Compound	Symmetry	System	Functional	Remark	Result
cubic GeTe (100) covered by HfH2 (101)	-	-	r²SCAN+rVV10	this method failed a lab check: work of separation	interface separation energy 1.49 J/m2
Ru (10-10) covered by LaZn5 (10-10), coincidence cell 2	-	-	r²SCAN+rVV10	-	interface separation energy 4.26 J/m2; shortest interatomic distance across the interface 2.61 Å; contact potential Vc -0.685 eV
Sb2Te2Se (0001) covered by TiAl (101)	-	-	r²SCAN+rVV10	this method failed a lab check: work of separation	interface separation energy 0.983 J/m2
ZrS2 (0001) contacted by Zr2Se (010)	-	-	r²SCAN+rVV10 with HSE06 band edges	this method failed a lab check: a barrier's change between two metals on one substrate	n-type Schottky barrier height 0.148 eV; p-type Schottky barrier height 1.52 eV
Sr2Ge (010) on a SiC2N4 (111) substrate	-	-	r²SCAN+rVV10 with HSE06 band edges	-	valence band lineup (film measured from the substrate) 3.43 eV; conduction band lineup (film measured from the substrate) -1.35 eV
AuNpN	P4/nmm	(103) surface	r²SCAN	-	specific surface energy 0.96 J/m2
P21/m ZrS3(001) on P4/nmm BaHI(001)	-	-	r²SCAN+rVV10 with HSE06 band edges	-	valence band lineup (film measured from the substrate) -0.522 eV; conduction band lineup (film measured from the substrate) -2.05 eV
Ag3PS4 (100) covered by Sc2Te3 (001)	-	-	r²SCAN+rVV10	-	interface separation energy 0.542 J/m2; shortest interatomic distance across the interface 2.63 Å; interfacial dipole energy 0.878 eV
W3Hf deposited on a-Al2O3	-	-	r²SCAN	a learned potential made the glass	electrode work function (WF) after interface cleavage 3.64 eV; ideal work of separation with unrelaxed surfaces 2.76 J/m2
AgCl (110) on a SnO2 (110) substrate	-	-	r²SCAN+rVV10 with HSE06 band edges	-	valence band lineup (film measured from the substrate) 2.13 eV; conduction band lineup (film measured from the substrate) 1.64 eV
NdMg2 (100) covered by Ag (100)	-	-	r²SCAN+rVV10	-	interface separation energy 2.11 J/m2; shortest interatomic distance across the interface 2.67 Å; contact potential Vc 1.05 eV
P4/mmm MnPt(110) on P6/mmm Li3N(10-10)	-	-	r²SCAN+rVV10	this method failed a lab check: work of separation	interface separation energy 2.08 J/m2